Simulation summary

Formula & Symmetry & Case & Theory & Remark & Result \\
\hline
an antiparallel bilayer of WSe2 in AbA CbC stacking & - & sites lettered from the bottom, anions in capitals & DFT-LDA & not checked against measurements & valence band maximum with respect to the top-surface vacuum level -5.314 eV; E_C − E_vac,top -3.894 eV \\
clean (110) surface of GaAs & - & Zn atom (in C2H5Zn; bonded to C, and to As of the surface) of reacted ZnEt2 (split into C2H5Zn (on As) and C2H5 (on Ga)), surface concentration Γ = 0.74 nm⁻² & PBEsol ΔSCF on r²SCAN+rVV10 geometries & not checked against measurements; other products may be lower & core-level Zn 2p3/2 binding-energy shift (relative to Zn bonded to 2 C in gaseous ZnEt2) -1.16 eV \\
CH₃NH₂/MoSi₂(101̄1) (hexagonal phase, Si termination) & - & - & detailed balance with unit sticking on rev-vdW-DF2 & this method missed its lab check on binding energies & log10 k_des (s⁻¹) at 200 °C 4.3; log10 k_des (s⁻¹) at 300 °C 6.5; log10 k_des (s⁻¹) at 400 °C 8.0 \\
non-crystalline In–Ga–Zn oxide with [In]:[Ga]:[Zn] = 1:3:6 & - & O atom (bonded to 1 Ga and 3 Zn; 3.24 Å from the defect) at interstitial H (charge -1; as a hydroxyl; nearest metals Zn at 2.4 Å, Zn at 2.4 Å, In at 2.6 Å, Zn at 2.7 Å and Zn at 2.7 Å) & LAK on r²SCAN geometries & such values missed their lab check; a learned potential made the glass; metals trap two of the electrons, and in HSE06 such forms are almost never as stable as charge +1 & ¹⁷O C_Q 2.19 MHz \\
polar orthorhombic Pca2₁ HfO₂ with Al on an Hf site paired with a vacant O site at the 180° domain wall on (010) & - & with the tetragonal pattern reversed and the polar layers in register, which is locally Pbca, charge +1, defect at (0, 0, 0) and (0.25, -0.25, 0.25) of the non-polar parent's cell, 3-fold O site, one defect per 53 Å² of wall, wall moving with oxygen staying in its cation tetrahedron & r²SCAN on r²SCAN+rVV10 geometries & not checked against measurements & E_b of the pristine domain wall (same wall area) 2.063 eV \\
gaseous (CH3)2CHNCHNC(CH3)2 & - & - & ωB97M-V//ωB97X-D3(BJ) & not checked against measurements & AIE 8.08 eV \\
In–La pair (neutral atoms, isolated) & - & lowest-energy state found, zero impact parameter, as a function of c.m. collision energy & scalar-relativistic LDA & not checked against measurements & turning-point distance for a collision energy of 1000 eV 0.733 Å; turning-point distance for a collision energy of 3000 eV 0.531 Å \\
wurtzite AlN co-doped with Ga (16.7% of cation sites) and La (16.7% of cation sites) & - & fully relaxed, single Al₃₂Ga₈La₈N₄₈ SQS & DFT-LDA & the same calculation in r2SCAN+rVV10 missed its lab check & ion-clamped dielectric constant perpendicular to c 5.83; ε_zz^∞ (z ∥ c) 5.88 \\
ring opening of adsorbed cyclo[C(CHC)CCCHCH] to CCHCHC(C)CHC* on Ir(111) & - & - & harmonic transition-state theory on optB88-vdW//rev-vdW-DF2 & the same calculation in rev-vdW-DF2 missed its lab check on barriers; the saddle has no imaginary mode on a rigid slab; DFT didn't follow the whole path & log10 of the forward rate constant in s⁻¹ at 200 °C 10.6; log10 of the forward rate constant in s⁻¹ at 300 °C 11.0; log10 of the forward rate constant in s⁻¹ at 400 °C 11.3; lg(k_rev/s⁻¹) at 300 °C 4.4 \\
O–Ba pair (neutral atoms, isolated) & - & lowest state found, referenced to the free atoms & scalar-relativistic PBE0 & not checked against measurements & interatomic potential at 1.1 Å 36.38 eV; interatomic potential at 1.2 Å 18.86 eV; interatomic potential at 1.3 Å 8.422 eV; interatomic potential at 1.4 Å 2.207 eV; interatomic potential at 1.5 Å -1.496 eV; interatomic potential at 1.6 Å -3.686 eV \\
Al₈Mo₃ & No. 12 & - & DFT (PBEsol) & not checked against measurements; it has a gap in HSE06, so may be no metal & ρλ product (constant mean free path), xx, along a 302 ×10⁻¹⁶ Ω m²; ρλ product (constant mean free path), yy, along b 501 ×10⁻¹⁶ Ω m²; (ρλ)_zz, constant mean free path 373 ×10⁻¹⁶ Ω m²; ρ·λ figure of merit, xz component (constant mean free path) -28.1 ×10⁻¹⁶ Ω m²; ρλ averaged over directions at constant λ 373 ×10⁻¹⁶ Ω m² \\
sublimation of 1/2 mol of solid Re₂(CO)₁₀ to give 1 mol of gaseous ReC₅O₅ & - & molecular crystal, sp. gr. C2/c, Z(primitive) = 2 & rev-vdW-DF2 & this method missed its lab check on differences between like compounds; probably too high, as the crystal has no thermal expansion or disorder & ΔS_subl (T = 298 K, P = 1 bar) 210 J/(mol K) \\